Computed values

Crystal  Method  W$_{sep}$ [J m-2]  Shortest nearest-neighbour distance across the interface [Å]  Φ(BaAg$_5$) − Φ(Cu) [eV]
BaAg$_5$ (11$\bar{2}$1)/Cu (110), coincidence cell 3  r2SCAN+rVV10  2.21  2.51  -1.22